Q: What does DD-r2SCANH give for Li2GeMoN4 (space group I-4, tetragonal)?
A: The calculated direct band gap is 3.358 eV.

Q: What does DFT (LDA) give for Mg2STe (space group R3m)?
A: The calculated direct band gap is 1.303 eV.